Crystal	Symmetry	System	Functional	Remark	Surface energy σ [J/m^2]
In2AlP3 (0 1 0) surface	Imm2	6.1 Å thick film	DFT (PBEsol)	-	0.79
Ni2Cu3	Immm	(001) surface, 12.4 Å film	revPBE	doubtful: it includes the strain energy of another functional's geometry	1.46
Mg2Ge3O8 (1 0 0) surface	C2/m	9.7 Å thick film	DFT (PBEsol)	-	0.85
FeSi-type OsSi (0 0 1) surface	P2_13	4.8 Å thick film	SevenNet-0+D3(BJ) (machine-learned potential)	-	2.86